Simulation summary

formula  symmetry  case  theory  remark  result
LaY3Lu4O12  Pm  -  HSE06  -  strong-absorption onset (α = 10 μm⁻¹) 6.677 eV; power reflection coefficient at 589 nm 11.82 %; refractive index at 589 nm 2.048; extinction coefficient k at 589 nm 0.000; refractive index at 193 nm 2.660; extinction coefficient k at 193 nm 0.002
Rh2Pd13(010) surface  P-1  11.6 Å film  HISS  -  calculated E_gap 0.00 eV
Ba4RhAu  P4/mmm  -  r²SCAN-L  doubtful: it includes the strain energy of another functional's geometry  formation energy from the elements -0.38 eV per atom
LaNiRuGe2  I-4m2  neutral Ni-on-Ru antisite (Ni_Ru), 25-atom cell  vdW-DF2  -  density of electronic states g(E) within roughly 0.4 eV on either side of the Fermi level 0.708 states/eV per atom
ordered In0.2Al0.8P0.4As0.6(010) surface  Cm  4.0 Å film  r²SCAN  -  VBM depth below vacuum 5.95 eV
GdNbO4  I41/a  -  PBEsol  -  maximum site-projected spin moment 6.881 Bohr magnetons
SnZrO3  P4mm  -  LDA  -  volume 13.9 A^3/atom
In2NbVO8  I-4  -  PBEsol  -  volume 11.2 A^3/atom